Computed values

The initial uptake of MoCl5 after the inhibitor C6H6 (100 Pa; a full layer wherever it stays) on bare Mo(110) versus amorphous SiO2 with 4.1 OH per nm² (precursor at 10 Pa) was studied in transition-state theory on optB88-vdW//r²SCAN+rVV10 (no better than guessing on published processes) (remark: r2SCAN+rVV10 missed its lab check on sticking probabilities; first steps on ideal surfaces, not a film's selectivity; one patch of a glass that a learned potential made; the slab has a lower form; this approach missed its lab check on selectivity; uptake on Mo(110) may be too high; uptake on SiO2 may be too low), where its log10 of the ratio of the uptake rate on Mo(110) to that on SiO2 at 250 °C equals 0.0, its log10 of the ratio of the uptake rate on Mo(110) to that on SiO2 at 400 °C equals 0.4 and its log10 of the ratio of the uptake rate on Mo(110) to that on SiO2 at 550 °C equals 0.8. SiF(CH3)2(a) → Si(CH3)2(a) + F(a) on the Mo(110) facet was studied in harmonic transition-state theory on optB88-vdW//rev-vdW-DF2 (remark: the same calculation in rev-vdW-DF2 missed its lab check on barriers), where its 200 °C forward rate constant, log10(k/s⁻¹) equals 8.1, its 300 °C forward rate constant, log10(k/s⁻¹) equals 9.0, its 400 °C forward rate constant, log10(k/s⁻¹) equals 9.6 and its log10 of the reverse reaction rate per site in s⁻¹ at unit coverages and 300 °C equals 9.2. Within hybrid DFT (HSE06), a Si substitutional on Sn in rutile SnO2 (P42/mnm) (charge +1, spin 1/2, about C2v symmetry, nucleus: Sn with 6 O at 2.05 to 2.14 Å, 4.13 Å from the atom with the most spin, mean of 4 alike) (remark: the isotropic part lacks core polarization) is found to have an isotropic component of the tin-119 hyperfine tensor of 7.44 MHz and an anisotropic ¹¹⁹Sn hyperfine coupling constant b (A∥ = a + 2b) of -0.40 MHz. polar orthorhombic (Pca21) HfO2 with N on 3.12% of the anion sites and compensating vacancies on 1.56% of the O sites ((111) film at 0% biaxial strain, Hf32O61N2 cell) was studied in DFT (r2SCAN) (remark: not checked against measurements), where its mean strain-clamped static permittivity, electronic plus ionic equals 21.5, its out-of-plane static dielectric constant at fixed strain equals 21.4, its average high-frequency dielectric constant ε∞ equals 4.78, its εaa(0) at fixed strain, a being the long axis equals 19.4, its strain-clamped static dielectric constant εbb equals 22.8 and its κ along the polar axis c (static, fixed strain) equals 22.4. dissociative electron attachment to gas-phase ZrHF3 yielding ZrHF2⁻ + F was studied in PBE0-D3(BJ)//ωB97X-D3(BJ) (remark: not checked against measurements), where its thermochemical threshold Eth(0 K) equals 5.90 eV. Within rev-vdW-DF2//r²SCAN+rVV10, the reaction N-H* + MoCl5 → N-MoCl4* + HCl at a full inhibitor layer of benzoic acid (bound by PhCOOH + NH2* → C7H5O2* + NH3; 4.3 per nm²) on non-crystalline Si3N4 with 4.3 surface NH2 and 4.3 surface NH per square nanometer (A = 1.16 nm² per cell) (remark: not checked against measurements; its edge-sharing tetrahedra may be unusually reactive; one patch of a glass that a learned potential made; the by-product is still bonded; the slab has a lower form) is found to have an E(intermediate with bound byproduct) − E(separated reactants) of 1.77 eV. gaseous Pd(PF3)4 was studied in PBE0-D3(BJ), where its R(Pd-P), central atom-ligand equals 2.267 angstrom, its IAO atomic charge at the Pd center equals 0.12 e and its Q_Bader of the central Pd equals -0.24 e. Within RPBE//rev-vdW-DF2, eta-Mo4O11 (remark: not checked against measurements; has imaginary modes; its phonons are doubtful) is found to have a ΔfG at T = 200 °C, harmonic, referenced to Mo(s) + O2(g) at p(O2) = 1 bar of -1.541 eV/atom, a ΔfG at T = 300 °C, harmonic, referenced to Mo(s) + O2(g) at p(O2) = 1 bar of -1.477 eV/atom and a ΔfG at T = 400 °C, harmonic, referenced to Mo(s) + O2(g) at p(O2) = 1 bar of -1.413 eV/atom. atomic hydrogen on the (111) surface of rhodium precovered with 2.5 ethylcyclopentadienyl groups per square nanometer (in-plane cell area 1.57 nm²) was studied in rev-vdW-DF2, where its d_min(H–Rh), adsorbate H to surface Rh equals 1.82 angstrom. Mo–O scission in MoO3 by NH2OH(aq) (attacking atom: O, cluster model: MoO2(OH)-OMoO2OH) (explicit solvation by 3 further H2O, 1 mol dm⁻³ etchant, mechanism in which the metal first coordinates the new ligand) was studied in ωB97M-V/SMD//B3LYP-D4 (remark: this method missed its lab check; the change with temperature is unreliable; rough, as its top isn't a saddle; the metal has fewer neighbors than in many solids, so may react far more easily than its film; the metal may hold too few waters; ωB97M-V's barriers on metals are below measured ones; forms with a further bridge, which can be much lower, were left out), where its overall free-energy barrier ΔG‡ (80 °C, largest climb from the reactants or any earlier minimum) equals 43.5 kJ mol⁻¹ and its log10 of the Eyring rate constant per bond (s⁻¹) at 80 °C and 1 M etchant equals 6.4. Within HSE06 ΔSCF on r²SCAN geometries, a pair made of a vacant P site and a vacant In site in ZB InP (charge 0, atom: In with 3 P at 2.49 to 2.52 Å, 3.1 Å from the defect) (remark: such values missed their lab check, which had only other elements; one k-point can split like atoms by about 0.3 eV) is found to have an In 3d BE shift vs. pristine crystal of 0.77 eV. Within r²SCAN+rVV10, a slab model of the orthorhombic Pca21 HfO2 (011) surface (free-standing, 8 cation layers) (polar direction c, 37 Å² surface cell with 1 F⁻ attached to the positive face and 1 O exchanged for F on the negative face) (remark: not checked against measurements) is found to have a surface formation energy (mean of both faces, relative to the crystal and free HF and H2O at 0 K) of 1.3 J/m2, a formation energy relative to bulk monoclinic P21/c and gas-phase HF and H2O at 0 K of 411.4 meV per cation, a ΔE_bulk of the parent phase relative to the m-phase (P21/c) of 44.8 meV per cation and an E_vac(P+ face) − E_vac(P− face) of 2.07 eV. Within ωB97M-V//PBE0-D3(BJ), the gas-phase reaction [In(NHMe)3]2 → 2 In(NHMe)3 (remark: not checked against measurements) is found to have a dissociation enthalpy at 298 K of 200.8 kJ mol⁻¹, a reaction Gibbs energy, ΔrG, at T = 298 K and p = 1 bar of 137 kJ mol⁻¹, a reaction Gibbs energy, ΔrG, at T = 500 K and p = 1 bar of 94 kJ mol⁻¹ and a reaction Gibbs energy, ΔrG, at T = 700 K and p = 1 bar of 51 kJ mol⁻¹. gaseous MoCp2 (name: bis(cyclopentadienyl)molybdenum) was studied in ωB97M-V//ωB97X-D3(BJ) (remark: the singlet is spin-contaminated, so the true gap is probably about twice this), where its singlet energy relative to the triplet (without ZPE) equals 0.21 eV. an Ru atom dissolved interstitially in amorphous SiOCN with 11% H content (charge: 0, configurational average over supercells) was studied in DFT (r2SCAN) (remark: the glass is a bond-switching model), where its Bader net charge qB of Ru at the top of the migration barrier equals 0.12 e, its total magnetisation at the diffusion saddle point equals 0.7 Bohr magnetons, its NN distance of Ru (migration transition state, TS) equals 1.93 angstrom and its strain energy of the glass at the transition state of migration equals 1.83 eV. CH2NH2(a) → CH2NH(a) + H(a) on CoSi2(110)-Co/Si was studied in RPBE//rev-vdW-DF2 (remark: not checked against measurements), where its reaction energy with each species adsorbed separately equals -0.03 eV. A Zn atom (bonded to 4 O at 1.94 to 2.03 Å) in amorphous In-Ga-Zn oxide (In:Ga:Zn = 3:1:2) (defect-free, quenched sample 3) was studied in LAK on r²SCAN geometries (remark: such values missed their lab check; a learned potential made the glass), where its C_Q(⁶⁷Zn) equals 21.3 MHz. Within r²SCAN ΔSCF on r²SCAN+rVV10 geometries, a surface O atom (bonded to Si, and to O of the adsorbate; accepting an H bond from O; 2.0 Å below the adsorbate-free surface's top heavy atom) beside adsorbed atomic O on amorphous SiO2 surface with OH at an areal density of 4.1 nm⁻² (coverage = 0.69/nm2) (remark: its lab check passed, but had no case like this; one small patch, and a learned potential made the glass; the surface is metastable, as it has a lower form; a bond of the surface opens; less sure, as electrons probably drifted into a level that the hole pulls down) is found to have an O 1s BE (vs. E_vac of the adsorbate-free surface, one-point calibration to experiment) of 539.44 eV, an O 1s binding energy shift relative to the substrate peak of 1.24 eV and a screening component of the substrate-referenced oxygen 1s binding-energy shift of -0.47 eV. Within ωB97M-V//PBE0-D3(BJ), the gas-phase reaction Si(tBu)(NMe2)3 → SiH(NMe2)3 + Me2C=CH2 (remark: not checked against measurements) is found to have a ΔH(298 K) of reaction of 93.7 kJ mol⁻¹, a reaction Gibbs energy, ΔrG, at T = 298 K and p = 1 bar of 38 kJ mol⁻¹, a reaction Gibbs energy, ΔrG, at T = 500 K and p = 1 bar of 0.0 kJ mol⁻¹ and a reaction Gibbs energy, ΔrG, at T = 700 K and p = 1 bar of -37 kJ mol⁻¹. A pair made of an interstitial Cl atom and a substitutional S impurity in diamond cubic Si (charge +1, Cs symmetry, atom: the defect's Cl, with 1 Si as neighbours) was studied in DFT (r2SCAN), where its largest principal self-force constant with all other atoms frozen equals 26.1 eV/Å², its on-site force constant along the intermediate principal axis (all other atoms fixed) equals 0.60 eV/Å² and its on-site force constant along the softest direction (all other atoms fixed) equals 0.57 eV/Å². Within r²SCAN+rVV10//rev-vdW-DF2, CH2CH2I(a) → CH2ICH(a) + H(a) on the W(110) facet (remark: not checked against measurements) is found to have a reaction energy with each species adsorbed separately of -0.26 eV. Within r²SCAN+rVV10, wurtzite Al0.67Sc0.33N doped with 8.33% In on the cation sites (0 GPa, Al28Sc16In4N48 quasirandom supercell, single configuration) is found to have an effective number of nearest neighbors of Al of 4.0, an average bond distance of Al to its bonded neighbors of 1.911 angstrom, an effective number of nearest neighbors of Sc of 4.0, an average bond distance of Sc to its bonded neighbors of 2.079 angstrom, an effective number of nearest neighbors of In of 4.0 and an average bond distance of In to its bonded neighbors of 2.131 angstrom. Within r²SCAN+rVV10, CF4 on 4H-polytype SiC(0001) whose top Si atoms each carry one OH (adsorbed without dissociation, 1.02/nm²) (remark: not checked against measurements; an idealized termination) is found to have an E_slab+ads − E_slab − E_ads,free of -0.23 eV. Within ωB97M-V//PBE0-D3(BJ), gaseous Ti(OH) (remark: a ground state's spin is unsure) is found to have a spin multiplicity 2S+1 of the electronic ground state of 4.